Calculated properties

## clean TiN(100) surface, reaction [C2H4S2]H* + Ru(EtCp)2 → [C2H4S2]Ru(EtCp)* + EtCpH (Ru(EtCp)2 = bis(ethylcyclopentadienyl)ruthenium) at a full inhibitor layer of 1,2-ethanedithiol (bound by ethanedithiol → C2H5S2* + ½ H2; 3.4 per nm²), 1.78 nm² cell
r2SCAN+rVV10 results
remark: not checked against measurements; an unconfirmed saddle; other bonds change too; the reference layer relaxed to a lower form
energy of the transition state with respect to the separated reactants: 1.75 eV
activation barrier from the adsorbed state: 2.62 eV

## amorphous HfO2 with 6.7 OH per nm², reaction O-[C4H12NSi]* + Hf(NEtMe)4 → O-Hf(NEtMe)3* + [C4H12NSi]NEtMe (Hf(NEtMe)4 = tetrakis(ethylmethylamido)hafnium) at a full inhibitor layer of bis(dimethylamino)dimethylsilane (bound by SiMe2(NMe2)2 + H* → SiC4H12N* + C2H7N; 1.7 per nm²), 1.19 nm² cell
HSE06-D3(BJ)//r2SCAN+rVV10 results
remark: not checked against measurements; a higher saddle may lie on the way; from a constrained structure, not a true saddle; one patch of a glass that a learned potential made; other bonds change too; the true top may be higher
energy of the transition state with respect to the separated reactants: 0.96 eV

## bare tungsten(110), reaction Hf(NMe2)4 → C8H23HfN4* + H* (by C-H scission; Hf(NMe2)4 = tetrakis(dimethylamido)hafnium) at a full inhibitor layer of pinacolborane (bound by HBpin → BC6H12O2* + ½ H2; 2.7 per nm²), less one molecule per cell,, 1.48 nm² cell
rev-vdW-DF2//r2SCAN+rVV10 results
remark: not checked against measurements
energy of the transition state with respect to the separated reactants: -0.27 eV
activation barrier from the adsorbed state: 0.73 eV
change in transition-state energy on inhibition, inhibited minus uninhibited, most favourable site on each surface: 2.77 eV

## methylated amorphous SiO2 (a model of SiOCH), with 2.8 Si-CH3 and 1.4 OH per nm², reaction O-H* + Co(iPr-amd)2 → O-Co(iPr-amd)* + HiPr-amd (Co(iPr-amd)2 = bis(N,N'-diisopropylacetamidinato)cobalt) at a full inhibitor layer of (dimethylamino)trimethylsilane (bound by SiMe3(NMe2) + H* → SiC3H9* + C2H7N; 0.7 per nm²), 1.45 nm² cell
HSE06-D3(BJ)//r2SCAN+rVV10 results
remark: not checked against measurements; from a constrained structure, not a true saddle; one patch of a glass that a learned potential made; the slab may have a lower form
energy of the transition state with respect to the separated reactants: -0.49 eV
activation barrier from the adsorbed state: 0.46 eV
change in transition-state energy on inhibition, inhibited minus uninhibited, most favourable site on each surface: 0.51 eV

## bare ruthenium(0001), reaction MeSO3H → CH3O3S* + H* (by C-H scission; MeSO3H = methanesulfonic acid), 1.01 nm² cell
optB88-vdW//r2SCAN+rVV10 results
remark: r2SCAN+rVV10 missed its lab check on barriers
energy of the transition state with respect to the separated reactants: -0.17 eV